Simulation summary

| compound | space group | functional | remark | formation energy [eV per atom] |
|---|---|---|---|---|
| SnZr2S3Se3 | #146 | r²SCAN+D3(BJ) | - | -1.26 |
| CdSc4Ir2 | #166 | rMS-RPBEl | - | -0.65 |
| Hf3ZrS5Se3 | P3m1 | rev-vdW-DF2 | - | -1.59 |
| Hg3SeTe2 | #5 | PET-OMAD-S (machine-learned potential) | - | -0.13 |
| FeZr2Ga2 | P4/mbm | PET-OMat-S (machine-learned potential) | - | -0.39 |
| Mg2TaS3 | #164 | DFT (r2SCAN) | - | -1.16 |
| Fe14AlGe | #65 | GAM | doubtful: it includes the strain energy of another functional's geometry | -0.01 |
| Sr2ZnSb2 | #36 | DFT-LDA | doubtful: it includes the strain energy of another functional's geometry | -0.85 |